Simulation summary

A Pd-on-Cu substitution (site 3 of 3) in Al1 Cu4 Ge3 Sr2 (C222) (1/12 substitution) was studied in DFT-r2SCAN, where its density of states within about 0.4 eV of the Fermi level equals 0.399 states/eV per atom.
Within AM05, a Zn-on-Cu substitution (next to 2 Co, 6 Cu and 4 Ni) in Co1 Cu2 Ni1 (P2/m) (with 25% zinc) is found to have a density of states within about 0.4 eV of the Fermi level of 0.964 states/eV per atom, a spin polarisation near the Fermi level of -49.00 %, a net spin moment of the cell of 3.286 μB and a largest spin moment on one atom of 1.434 μB.
Cu9 In2 Zr1 (R3̄m) was studied in DFT-r2SCAN, where its density of states within about 0.4 eV of the Fermi level equals 0.433 states/eV per atom.
A Ga-on-Pt substitution in Co1 Ge4 Pt1 (R3̄m) (1/4 substitution) was studied in r2SCAN-L, where its density of states within about 0.4 eV of the Fermi level equals 0.380 states/eV per atom.
Hf substituting for Pt (site 1 of 2) in D024 TiPt3 (P63/mmc) (1 in 24) was studied in OFR2, where its density of states within about 0.4 eV of the Fermi level equals 0.575 states/eV per atom.
Within DFT (LDA), a neutral vacant Sb site in Pd1 Sb2 Ti6 (P31m) (simulation box of 27 atoms) is found to have a density of states within about 0.4 eV of the Fermi level of 1.198 states/eV per atom.
Sc1 Te1 (P6₃/mmc) was studied in r2SCAN+SOC, where its density of states within about 0.4 eV of the Fermi level equals 0.655 states/eV per atom.
Within DFT-HSE06, a neutral Mo-on-Si antisite defect (site 3 of 3) in Co3 Mo1 Si5 (I4̄m2) (simulation box of 36 atoms) is found to have a density of states within about 0.4 eV of the Fermi level of 0.185 states/eV per atom.
Within r2SCAN+rVV10, La1 Sb6 Y5 (C2/m) is found to have a density of states within about 0.4 eV of the Fermi level of 0.124 states/eV per atom.
Within DFT-r2SCAN, a neutral Ga vacancy (site 1 of 3) in Y2Pd3Ga4Al (P-4m2) (30-atom cell) is found to have a density of states within about 0.4 eV of the Fermi level of 0.441 states/eV per atom.
Al4 La3 (Immm) was studied in DFT-HSE06, where its density of states within about 0.4 eV of the Fermi level equals 0.699 states/eV per atom, its shear modulus (Hill average) equals 32.48 GPa, its Young's modulus (Hill average) equals 80.61 GPa, its highest zone-centre vibration of the computed cell equals 374.7 cm⁻¹, its Poisson's ratio (Hill average) equals 0.241 and its longitudinal speed of sound in a polycrystal equals 4.638 km/s.
Neutral N at an interstitial site in Sb8 Te3 (C2/m) (simulation box of 33 atoms) was studied in TM, where its density of states within about 0.4 eV of the Fermi level equals 0.241 states/eV per atom.
Within BEEF-vdW, B4 Co1 Fe2 La2 Pt1 (C222) (remark: doubtful: the average over energy may be far from the value at the Fermi level itself, and can even change the other way) is found to have a density of states within about 0.4 eV of the Fermi level of 0.501 states/eV per atom.
Within WC, Au substituting for Ni (site 1 of 2) in Zr2Ni2P3 (P-1) (1 in 8) is found to have a density of states within about 0.4 eV of the Fermi level of 0.439 states/eV per atom.
A neutral vacant Zn site in Ag5 In1 Zn1 (P4/mmm) (simulation box of 28 atoms) was studied in r2SCAN+SOC, where its density of states within about 0.4 eV of the Fermi level equals 0.324 states/eV per atom.
Within HSE12s, Ta2Si (I4/mcm) is found to have a density of states within about 0.4 eV of the Fermi level of 0.432 states/eV per atom.
Within r2SCAN+D3(BJ), an In-on-Mg substitution in Al1 B4 Mg1 (P6/mmm) (1/4 substitution) is found to have a density of states within about 0.4 eV of the Fermi level of 0.083 states/eV per atom.
A Be-on-Fe substitution in Fe2 Mn1 Si1 (Fm3̄m) (with 12.5% beryllium) was studied in DFT-PBEsol, where its density of states within about 0.4 eV of the Fermi level equals 0.799 states/eV per atom, its net spin moment of the cell equals 12.04 μB and its largest spin moment on one atom equals 2.410 μB.
Ag2 Zn7 (P3̄1m) was studied in DFT-PBEsol, where its density of states within about 0.4 eV of the Fermi level equals 0.291 states/eV per atom.
Al2 In1 La9 (P4/mmm) was studied in vdW-DF-cx, where its density of states within about 0.4 eV of the Fermi level equals 1.260 states/eV per atom.
Within DFT-HSE06, a neutral vacant Sr site in Ag1 Bi4 Pd3 Sr2 (P4̄m2) (simulation box of 30 atoms) is found to have a density of states within about 0.4 eV of the Fermi level of 0.409 states/eV per atom.
Within HSE06+D3(BJ), Te substituting for Se (site 4 of 7) in TaW3SSe7 (Cm) (7.14% Te) (remark: doubtful: the cells may differ in a second way, such as a distortion that only some of them made, so their differences needn't come from the stated change) is found to have a density of states within about 0.4 eV of the Fermi level of 0.120 states/eV per atom.
Within DFT-PBEsol, a neutral In-on-Sn antisite defect (next to 3 Cu) in Au1 Cu1 In2 Sn4 (P3m1) (simulation box of 32 atoms) is found to have a density of states within about 0.4 eV of the Fermi level of 0.455 states/eV per atom.
Within DFT-PBEsol, a neutral vacant Al site in Al3 Mg2 Ni1 (P6₃/mmc) (simulation box of 36 atoms) is found to have a density of states within about 0.4 eV of the Fermi level of 0.342 states/eV per atom.
Within DFT-PBEsol, Ge6 Sb1 Sc9 (P1) (middle dopant–dopant configuration) is found to have a density of states within about 0.4 eV of the Fermi level of 0.662 states/eV per atom and an interaction energy of the pair (negative for attraction) of -0.718 eV.
CuHf2Bi3 (P-4m2) was studied in vdW-DF, where its density of states within about 0.4 eV of the Fermi level equals 0.567 states/eV per atom.
A Ga-on-Al substitution (site 6 of 9) in Al9 Cu2 Pt4 (P3m1) (1/27 substitution) was studied in r2SCAN+SOC, where its density of states within about 0.4 eV of the Fermi level equals 0.185 states/eV per atom.
Within DFT-PBEsol, a Pd-on-Rh substitution (site 1 of 2) in Al2 Rh1 (P6̄2m) (with 16.7% palladium) is found to have a density of states within about 0.4 eV of the Fermi level of 0.291 states/eV per atom.
A neutral Ag-on-Pt antisite defect in Ag1 Ca1 Pt4 (F4̄3m) (simulation box of 24 atoms) was studied in BEEF-vdW, where its density of states within about 0.4 eV of the Fermi level equals 0.552 states/eV per atom.
Within DFT (LDA), a neutral Ti-on-vanadium antisite defect (site 4 of 4) in Ge1 Si5 Ti2 V8 (P1) (simulation box of 32 atoms) is found to have a density of states within about 0.4 eV of the Fermi level of 0.824 states/eV per atom.
An Ir-on-Ru substitution in Al5 Co1 Ni2 Ru2 (P4/mmm) (1/8 substitution) was studied in GAM, where its density of states within about 0.4 eV of the Fermi level equals 0.484 states/eV per atom, its spin polarisation near the Fermi level equals 3.30 %, its net spin moment of the cell equals 2.081 μB and its largest spin moment on one atom equals 0.638 μB.
Within DFT-r2SCAN, a Cd-on-Ga substitution in Ba1 Ga2 Pd3 (P6/mmm) (1/12 substitution) is found to have a density of states within about 0.4 eV of the Fermi level of 0.297 states/eV per atom.